{"formula": "rhombohedral Pb2HfZrO6", "sg": "R3m", "case": "+2.4% (11-20) biaxial strain", "xc": "PBE", "computed bandgap [eV]": 3.06}
{"formula": "WReS3Se", "case": "atomically thin sheet", "xc": "PBE", "density of states within about 0.2 eV of the Fermi energy [states/eV per atom]": 0.478}
{"formula": "monoclinic ordered Cs0.5Rb0.5Cl4", "sg": "Pc", "xc": "PBE", "remark": "doubtful", "hole conductivity effective mass (directional harmonic mean) [m_e]": 4.818}
{"formula": "WMo3O12", "sg": "Pm", "case": "-0.5% biaxial strain in the (001) plane", "xc": "PBE", "computed lowest direct band-gap energy E_dir [eV]": 2.100}